formula, symmetry, system, functional, result, observed
PtCo2La6, No. 162, -, PBEsol, formation enthalpy -0.25 eV/atom, -
NbSe2Cl2, -, "free-standing 2D crystal, uniaxial strain of +2% in the sheet plane, transverse to the shortest primitive vector, no Poisson relaxation", HLE17, hole effective mass (harmonic mean over directions) 8.128 m0, -
BaSnO3 (barium stannate), No. 166, -, SevenNet-0 (machine-learned potential), bulk modulus B 92 GPa, "BaSnO3 (Pm-3m): bulk modulus 145.87 GPa (ceramic, 298 K, 95% dense, derived from measured E and G)"
CuMnLi14O9, No. 143, (0001)-plane biaxial strain: +2%, r2SCAN, unit cell dimension a 5.862 Å; lattice constant c 7.816 Å; density ρ 2.567 g cm⁻³; average nearest-neighbour interatomic distance 1.916 Å; maximum first-shell Li–neighbour separation r_max 2.526 Å; strain component in the direction normal to (0001) -1.521 %, -
Zn3Hg3S4Te2, P3m1, -, Stillinger-Weber (force field), polycrystalline shear modulus in the Voigt-Reuss-Hill approximation 24.18 GPa; Young's modulus E in the Hill approximation 66.10 GPa; elastic tensor component C11 123.7 GPa; elastic tensor component C12 71.08 GPa; elastic tensor component C13 62.72 GPa; elastic tensor component C33 107.9 GPa, -
V2ZnMg3O8, No. 166, -, PBE0, magnetic moment 0.14 μB per atom, -
Ni3B2, No. 127, under 6 GPa, PET-OMat-S (machine-learned potential), atomic volume 8.3 A^3/atom, -
Co8Ru, No. 139, -, PBEsol, magnetic moment 1.51 μB per atom, -